First-principles data

Sr4Ca3 intermetallic [#139] by PET-MAD-S 1.6 (machine-learned potential) (remark: doubtful: it relaxed to a cell whose proportions differ from the given one's by over 8%) => G_Hill 7.12 GPa, isotropic Young's modulus in the Voigt–Reuss–Hill (VRH) scheme 18.19 GPa, C11 16.96 GPa, C12 10.17 GPa, C13 12.95 GPa, C33 17.17 GPa
Sr2Ca6Ir intermetallic [#225] by PET-MAD-S 1.6 (machine-learned potential) => G_Hill 11.12 GPa, isotropic Young's modulus in the Voigt–Reuss–Hill (VRH) scheme 28.19 GPa, C11 30.01 GPa, C12 15.32 GPa, C44 14.68 GPa, VRH Poisson's ratio 0.268
CoSeCl [#12] by r2SCAN+rVV10 => G_Hill 22.87 GPa, isotropic Young's modulus in the Voigt–Reuss–Hill (VRH) scheme 57.61 GPa, VRH Poisson's ratio 0.260
CuIrS2 (copper iridium sulfide) [#10] by MACE-MPA-0 (machine-learned potential) => G_Hill 42.10 GPa, isotropic Young's modulus in the Voigt–Reuss–Hill (VRH) scheme 111.6 GPa, VRH Poisson's ratio 0.326, longitudinal wave speed cL in a polycrystal 4.589 km/s, transverse acoustic velocity vT in polycrystalline form 2.331 km/s, Debye temperature from elastic constants 301.7 K
Hf2Pd2Au intermetallic [#63] by PET-MAD-S 1.6 (machine-learned potential) (remark: doubtful) => G_Hill 50.72 GPa, isotropic Young's modulus in the Voigt–Reuss–Hill (VRH) scheme 136.5 GPa, VRH Poisson's ratio 0.345, longitudinal wave speed cL in a polycrystal 3.882 km/s, transverse acoustic velocity vT in polycrystalline form 1.888 km/s, Debye temperature from elastic constants 241.4 K
CdHg2Zn3Te6 (cadmium mercury zinc telluride) [#157] by Stillinger-Weber (force field) => G_Hill 18.16 GPa, isotropic Young's modulus in the Voigt–Reuss–Hill (VRH) scheme 48.41 GPa, largest normal-mode wavenumber at the simulation cell's Brillouin-zone center 265.7 cm-1, mixing enthalpy with respect to P3m1 CdZnTe2 and P3m1 HgZnTe2 -0.031 meV atom⁻¹, VRH Poisson's ratio 0.333, longitudinal wave speed cL in a polycrystal 3.312 km/s
VSn2O6 (vanadium tin oxide) [#12] by MACE-MPA-0 (machine-learned potential) => G_Hill 55.45 GPa, isotropic Young's modulus in the Voigt–Reuss–Hill (VRH) scheme 145.7 GPa, largest normal-mode wavenumber at the simulation cell's Brillouin-zone center 689.7 cm-1, mixing enthalpy with respect to C2/m SnO2 and C2/m VO2 15.50 meV atom⁻¹, VRH Poisson's ratio 0.314, longitudinal wave speed cL in a polycrystal 5.964 km/s
Y3ScGeBiTe2 [#6] by PET-MAD-S 1.6 (machine-learned potential) => G_Hill 36.10 GPa, isotropic Young's modulus in the Voigt–Reuss–Hill (VRH) scheme 88.90 GPa, largest normal-mode wavenumber at the simulation cell's Brillouin-zone center 211.5 cm-1, mixing enthalpy with respect to P2/m Sc4GeBiTe2 and P2/m Y4GeBiTe2 14.68 meV atom⁻¹, VRH Poisson's ratio 0.231, longitudinal wave speed cL in a polycrystal 4.070 km/s
LiAuH2 (lithium gold hydride) [#166] by PET-OMAD-S (machine-learned potential) => G_Hill 18.53 GPa, isotropic Young's modulus in the Voigt–Reuss–Hill (VRH) scheme 48.74 GPa, C11 61.94 GPa, C12 34.17 GPa, C13 26.71 GPa, C33 101.8 GPa
KBiSeTe [#160] by DFT (PBEsol) => G_Hill 17.63 GPa, isotropic Young's modulus in the Voigt–Reuss–Hill (VRH) scheme 44.45 GPa, C11 59.49 GPa, C12 16.83 GPa, C13 20.18 GPa
V10Co [C2/m] by SevenNet-l3i5 (machine-learned potential) => G_Hill 52.85 GPa, isotropic Young's modulus in the Voigt–Reuss–Hill (VRH) scheme 144.2 GPa, VRH Poisson's ratio 0.364, longitudinal wave speed cL in a polycrystal 6.160 km/s, transverse acoustic velocity vT in polycrystalline form 2.848 km/s, Debye temperature from elastic constants 404.5 K
MgNb2Rh3 [P4/mmm] by PET-OMAD-S (machine-learned potential) => G_Hill 62.64 GPa, isotropic Young's modulus in the Voigt–Reuss–Hill (VRH) scheme 167.1 GPa, C11 261.4 GPa, C12 105.2 GPa, C13 140.7 GPa, C33 215.4 GPa
Pd5PtAl2 intermetallic [#139] by MACE-MPA-0 (machine-learned potential) => G_Hill 60.85 GPa, isotropic Young's modulus in the Voigt–Reuss–Hill (VRH) scheme 161.9 GPa, largest normal-mode wavenumber at the simulation cell's Brillouin-zone center 235.5 cm-1, VRH Poisson's ratio 0.330, longitudinal wave speed cL in a polycrystal 4.721 km/s, transverse acoustic velocity vT in polycrystalline form 2.377 km/s
TaNbRu3Co3 intermetallic [#115] by MACE-MPA-0 (machine-learned potential) => G_Hill 100.7 GPa, isotropic Young's modulus in the Voigt–Reuss–Hill (VRH) scheme 266.9 GPa, C11 334.5 GPa, C12 207.3 GPa, C13 216.1 GPa, C33 342.5 GPa
PbCd7S8 [Amm2] by SevenNet-l3i5 (machine-learned potential) => G_Hill 11.40 GPa, isotropic Young's modulus in the Voigt–Reuss–Hill (VRH) scheme 31.70 GPa, VRH Poisson's ratio 0.391
Cd4Zr3ScBi4 intermetallic [#121] by MACE-MPA-0 (machine-learned potential) => G_Hill 15.92 GPa, isotropic Young's modulus in the Voigt–Reuss–Hill (VRH) scheme 43.01 GPa, largest normal-mode wavenumber at the simulation cell's Brillouin-zone center 175.5 cm-1, mixing enthalpy with respect to P4/nmm CdScBi and P4/nmm CdZrBi 4.323 meV atom⁻¹, VRH Poisson's ratio 0.351, longitudinal wave speed cL in a polycrystal 2.825 km/s